Computed values

Calculations on PbSiGe2 (space group #156) (biaxial ε_∥ = +3%, (0001) plane) with r2SCAN meta-GGA yield a near-Fermi-level density of states (DOS, window half-width ≈ 0.2 eV) of 0.124 states/eV per atom.
With revTPSS, we obtain for AlTi (space group #65) a near-Fermi-level density of states (DOS, window half-width ≈ 0.2 eV) of 0.877 states/eV per atom.
Calculations on GaGdGe (space group #187) with r2SCAN meta-GGA (remark: doubtful) yield a near-Fermi-level density of states (DOS, window half-width ≈ 0.2 eV) of 0.273 states/eV per atom and a spin polarisation of the electronic states near the Fermi level of -21.05 %.
Calculations on FeNi (space group #166) with DFT-LDA yield a near-Fermi-level density of states (DOS, window half-width ≈ 0.2 eV) of 0.931 states/eV per atom, a mean carrier speed at the Fermi energy of 3.476 10⁵ m/s, a spin polarisation of the electronic states near the Fermi level of -43.06 % and a max. atomic spin moment m_s of 2.401 μ_B. When Fe0.5Ni0.5 (alloy, Fm-3m) is measured, the ordered moment is 2.6 μB (for Fe, neutron diffraction and magnetometry).
Calculations on SiC (space group #40) with DFT-LDA yield a near-Fermi-level density of states (DOS, window half-width ≈ 0.2 eV) of 0.167 states/eV per atom.
Calculations on RuSi2 (space group Fm-3m) with optB88-vdW yield a near-Fermi-level density of states (DOS, window half-width ≈ 0.2 eV) of 0.790 states/eV per atom and a mean carrier speed at the Fermi energy of 5.110 10⁵ m/s.
Calculations on Ge2VSbTe5 (space group P3m1) (-0.8% biaxial strain in the (0001) plane) with DFT-LDA yield a near-Fermi-level density of states (DOS, window half-width ≈ 0.2 eV) of 0.457 states/eV per atom, a spin polarisation of the electronic states near the Fermi level of 91.75 % and a max. atomic spin moment m_s of 1.956 μ_B.
With GGA-PBEsol, we obtain for Co4ZrSrAs4 (space group #12) (spin polarization neglected) a near-Fermi-level density of states (DOS, window half-width ≈ 0.2 eV) of 1.160 states/eV per atom and a ΔE vs. the FM-initialized calculation of 49.94 meV per Co atom.
With GGA-PBEsol, we obtain for Zr2CN (space group #166) a near-Fermi-level density of states (DOS, window half-width ≈ 0.2 eV) of 0.253 states/eV per atom and a mean carrier speed at the Fermi energy of 8.163 10⁵ m/s.
With DFT-LDA, we obtain for Pt3Hg (space group Pm-3m) a near-Fermi-level density of states (DOS, window half-width ≈ 0.2 eV) of 0.936 states/eV per atom and a mean carrier speed at the Fermi energy of 4.036 10⁵ m/s.
With r2SCAN+rVV10, we obtain for WNbN2Br2 (space group #8) a near-Fermi-level density of states (DOS, window half-width ≈ 0.2 eV) of 0.256 states/eV per atom.
With r2SCAN meta-GGA, we obtain for Si3C2Ge (space group #44) (biaxial ε_∥ = -1%, (001) plane) a near-Fermi-level density of states (DOS, window half-width ≈ 0.2 eV) of 0.120 states/eV per atom and an average of the two in-plane principal stresses (tension taken as positive) of -2.908 GPa.
Calculations on MoPI (space group P-6m2) (at 6 GPa) with PW91 yield a near-Fermi-level density of states (DOS, window half-width ≈ 0.2 eV) of 0.555 states/eV per atom.
Calculations on InAuO (space group Cmme) (at 6 GPa) with r2SCAN meta-GGA yield a near-Fermi-level density of states (DOS, window half-width ≈ 0.2 eV) of 0.106 states/eV per atom.
Calculations on La2Au2GeIn (space group #156) (+2% [1-100] uniaxial strain) with GGA-PBEsol yield a near-Fermi-level density of states (DOS, window half-width ≈ 0.2 eV) of 0.711 states/eV per atom, an elastic strain energy of 1.615 meV per atom and a uniaxial tensile stress (negative in compression) of 1.054 GPa.
Calculations on HfNbCr2Mo4 (space group P4/mmm) (+2% uniaxial strain along [001], other dimensions held) with optB88-vdW (remark: doubtful: the average over energy may be far from the value at the Fermi level itself, and can even change the other way) yield a near-Fermi-level density of states (DOS, window half-width ≈ 0.2 eV) of 0.752 states/eV per atom.
With DFT-LDA, we obtain for Ga5P2Bi3 (space group #44) ((100) biaxial strain, ε_∥ = -4.5%, ε_⊥ = 0) (remark: doubtful: the k-mesh, or the interpolation on it, may be too coarse) a near-Fermi-level density of states (DOS, window half-width ≈ 0.2 eV) of 0.061 states/eV per atom.
With DFT-LDA, we obtain for Si7C (space group #215) (biaxial ε_∥ = -3%, (001) plane) a near-Fermi-level density of states (DOS, window half-width ≈ 0.2 eV) of 0.107 states/eV per atom, an elastic strain energy of 20.35 meV per atom and an average of the two in-plane principal stresses (tension taken as positive) of -6.464 GPa.
With LDA+SOC, we obtain for hexagonal MoP a near-Fermi-level density of states (DOS, window half-width ≈ 0.2 eV) of 0.386 states/eV per atom and a mean carrier speed at the Fermi energy of 6.261 10⁵ m/s.
With r2SCAN meta-GGA, we obtain for TaRu (space group P4/mmm) (+2% biaxial strain in the (001) plane, other dimensions held) a near-Fermi-level density of states (DOS, window half-width ≈ 0.2 eV) of 1.038 states/eV per atom and a mean carrier speed at the Fermi energy of 4.586 10⁵ m/s.
With r2SCAN meta-GGA, we obtain for SiPb (space group #119) a near-Fermi-level density of states (DOS, window half-width ≈ 0.2 eV) of 0.452 states/eV per atom and a mean carrier speed at the Fermi energy of 11.89 10⁵ m/s.
With WC, we obtain for ZrNbCN (space group P4/mmm) a near-Fermi-level density of states (DOS, window half-width ≈ 0.2 eV) of 0.360 states/eV per atom and a mean carrier speed at the Fermi energy of 7.810 10⁵ m/s.
Calculations on NiAs-type CoAs with WC yield a near-Fermi-level density of states (DOS, window half-width ≈ 0.2 eV) of 0.643 states/eV per atom and a mean carrier speed at the Fermi energy of 4.786 10⁵ m/s.
Calculations on Cu2NiCo (space group #25) (+0.5% [001] uniaxial strain) with GGA-PBE yield a near-Fermi-level density of states (DOS, window half-width ≈ 0.2 eV) of 0.986 states/eV per atom, a mean carrier speed at the Fermi energy of 2.610 10⁵ m/s, a spin polarisation of the electronic states near the Fermi level of -60.95 %, a max. atomic spin moment m_s of 1.665 μ_B, an elastic strain energy of 0.126 meV per atom and a uniaxial tensile stress (negative in compression) of 1.084 GPa.
With SCAN, we obtain for PbMoCSn (space group #156) a near-Fermi-level density of states (DOS, window half-width ≈ 0.2 eV) of 0.605 states/eV per atom and a mean carrier speed at the Fermi energy of 4.903 10⁵ m/s.
With r2SCAN meta-GGA, we obtain for alpha-WC ([1-100], [11-20] shear strain component = +2.4%) a near-Fermi-level density of states (DOS, window half-width ≈ 0.2 eV) of 0.129 states/eV per atom, an elastic strain energy of 4.607 meV per atom and a τ_shear of 5.892 GPa.
Calculations on PdPt5 (space group P-6m2) with LAK yield a near-Fermi-level density of states (DOS, window half-width ≈ 0.2 eV) of 1.719 states/eV per atom.
With LDA (VWN), we obtain for RuNiAl3 (space group I4mm) a near-Fermi-level density of states (DOS, window half-width ≈ 0.2 eV) of 0.317 states/eV per atom.
With r2SCAN meta-GGA, we obtain for face-centered cubic Pd a near-Fermi-level density of states (DOS, window half-width ≈ 0.2 eV) of 2.026 states/eV per atom and a mean carrier speed at the Fermi energy of 2.971 10⁵ m/s.
Calculations on HfTaCN (space group P3m1) (on the lattice of HfWCN) with r2SCAN meta-GGA yield a near-Fermi-level density of states (DOS, window half-width ≈ 0.2 eV) of 0.596 states/eV per atom and a mean carrier speed at the Fermi energy of 3.401 10⁵ m/s.
Calculations on CoIr2PtSi4 (space group #6) with GGA-PBEsol yield a near-Fermi-level density of states (DOS, window half-width ≈ 0.2 eV) of 0.265 states/eV per atom.
Calculations on MoSi2-type AlAu2 with GGA-PBEsol yield a near-Fermi-level density of states (DOS, window half-width ≈ 0.2 eV) of 0.237 states/eV per atom and a mean carrier speed at the Fermi energy of 11.62 10⁵ m/s.